Ru substituting for Al at the Σ3 (112)[1-10] symmetric tilt grain boundary in L12 Al3Sc (1.22 solute atoms per nm²) was studied in r²SCAN, where its shortest Ru-Al distance equals 2.56 Å, its shortest Ru-Sc distance equals 2.74 Å, its Bader charge of the Ru solute equals -3.16 e and its expansion normal to the boundary, relative to the clean one equals 0.00 Å.